DFT results

crystal  space group  system  method  remark  result
Zn5Te4S  Imm2  (100) surface, ending in Zn5Te4S over Zn5Te4S  r²SCAN+rVV10  -  E<sub>surf</sub> 0.43 J/m2
tetragonal yttrium tetraboride  P4/mbm, #127  dilute Ta-on-Y substitution  DFT-r2SCAN  with a chemical potential of -3.23 eV for the replaced atom  solution enthalpy referenced to the pure solute element 0.82 eV
wurtsalt ZnZrN2  P3m1  interstitial N  r²SCAN with HSE06 band edges  further charges may be stable  number of unpaired spins in charge state +3 0.00; number of unpaired spins in charge state +2 1; number of unpaired spins in charge state +1 0.00; number of unpaired spins in charge state -1 0.00; number of unpaired spins in charge state -3 0.00
Sr3Ga4O9  P-1  (010) surface, ending in Sr over O, from the bulk band edges  DFT-HSE06  -  ionization potential (IP) 5.74 eV
triclinic FO<sub>17</sub>Pr<sub>5</sub>Se<sub>3</sub>Si<sub>2</sub>  P-1, #2  Si vacancy, site 2i at 0.12 0.72 0.38  DFT-HSE06  4f levels left out  (2-/4-) transition level above the valence band 3.03 eV; (2-/4-) transition level below the conduction band 2.55 eV
2H-molybdenum disulfide  -  molybdenum divacancy (V<sub>Mo</sub>–V<sub>Mo</sub>)  DFT-r2SCAN  v_Mo–v_Mo can rearrange into a lower defect  complex binding energy for V<sub>Mo</sub><sup>×</sup> + V<sub>Mo</sub><sup>×</sup> → (V<sub>Mo</sub>-V<sub>Mo</sub>)<sup>×</sup> (positive = bound) 2.56 eV; complex binding energy for V<sub>Mo</sub>′ + V<sub>Mo</sub>′ → (V<sub>Mo</sub>-V<sub>Mo</sub>)′′ (positive = bound) 2.22 eV
Li2SnSe3  Cc  (11-1) surface, ending in half a plane of Se over 2 Li, from the bulk band edges  DFT-HSE06  -  ionization potential (IP) 6.09 eV
orthorhombic Au<sub>5</sub>V  Cmmm, #65  (010) surface, outermost layer 2 Au, subsurface VAu  DFT-r2SCAN  -  change in distance of the outermost Au atoms from the slab midplane on relaxation -0.04 Å